BaPbHf2O6 in #25, +6.75% shear strain between [001] and [010] by PBEsol (remark: without LO-TO splitting) => highest zone-center phonon frequency 742 cm⁻¹
Sc2Hf3Fe in #194 by PBEsol (remark: without LO-TO splitting) => highest zone-center phonon frequency 261 cm⁻¹
C10H4Cl5NO2S in #2, -2% uniaxial strain along [001] by HSE06+D3(BJ) (remark: without LO-TO splitting) => highest zone-center phonon frequency 3234 cm⁻¹
La3Au3Sb2AsH3 in #146 by PBEsol (remark: without LO-TO splitting) => highest zone-center phonon frequency 1281 cm⁻¹
WNb2Mo4 in #160 by PET-OMAD-S (machine-learned potential) (remark: without LO-TO splitting) => highest zone-center phonon frequency 231 cm⁻¹
Sc2FeSn4Ge2 in #139 by MACE-MPA-0 (machine-learned potential) (remark: without LO-TO splitting) => highest zone-center phonon frequency 230 cm⁻¹
Hf2CSb in #194 by SevenNet-0 (machine-learned potential) (remark: without LO-TO splitting) => highest zone-center phonon frequency 417 cm⁻¹
Ti6Ga2C in #225 by MACE-MPA-0 (machine-learned potential) (remark: without LO-TO splitting) => highest zone-center phonon frequency 518 cm⁻¹